Task: estimate the DFT-r2SCAN result for Mo1 Pt3 [I4/mmm].
Answer: average volume per atom 15.2 Å³/atom

Q: What does DFT-r2SCAN give for Ge2 La1 Ni1 Sn1 [I4mm]?
A: The N(E) within ~0.2 eV of E_F is 0.250 states/eV per atom.

Task: estimate the DFT-PBEsol result for Mo3 Rh1 [Pm3̄n] (under biaxial strain of -0.75% in the (110) plane).
Answer: N(E) within ~0.2 eV of E_F 1.252 states/eV per atom, total energy per atom referenced to zero strain 2.355 meV atom⁻¹ and average of the two in-plane principal stresses (tension taken as positive) -3.187 GPa

Q: What does DFT-PBEsol give for Al4 As1 Ga3 P6 [R3m]?
A: The electron band mass is 0.34 m0.